Crystal	Space group	Theory	Result
orthorhombic lutetium tungstate	-	r2SCAN	mean Bader charge (Lu) 2.33 e; mean Bader charge (W) 3.00 e; mean Bader charge (O) -1.14 e
Ca2NbWN5	Cmc21	r2SCAN	mean Bader charge (Ca) 1.53 e; mean Bader charge (Nb) 2.30 e; mean Bader charge (W) 2.43 e; mean Bader charge (N) -1.56 e